First-principles data

According to DFT (PBE), monoclinic lead silicide (PbSi5) [P2/m] has a density of states within about 0.4 eV of the Fermi energy of 0.096 states/eV per atom.